Ca2IrSi (space group R3m) / r2SCAN+rVV10 / real part of the dielectric constant at a wavelength of 633 nm -1.5 / ε2 at 633 nm 8.1